Computed values

compound & symmetry & system & theory & remark & result \\
\hline
cubic ScAl & Pm$\bar{3}$m, #221 & Si diffusion by exchange with a vacancy, Si_Sc + V_Sc start, lowest-energy pair with Si on the Al site, rich limits from the elemental phases or spontaneous vacancy formation, competing phases ignored & PBEsol on r2SCAN geometries & the same calculation in r2SCAN missed its lab check; the whole cell distorts, so it may depend on the cell's size; may not be converged with the cell's size; diffusion in real samples may be far faster & activation energy for diffusion including vacancy formation in the scandium-rich limit 2.08 eV; activation energy for diffusion including vacancy formation in the aluminum-rich limit 1.15 eV \\
C diffusion along the Rh(111)/N-terminated WC-type TaN(0001) coincidence interface & - & coincidence-site match of 16:13 surface cells, θ = 13.9°, TaN strain 1.5%, 1.5% & r²SCAN & this method missed its lab check; an idealized interface & E$_{m}$(C_i) along [$\bar{1}$01] 1.24 eV; E$_{m}$(C_i) along [1$\bar{2}$1] 1.24 eV \\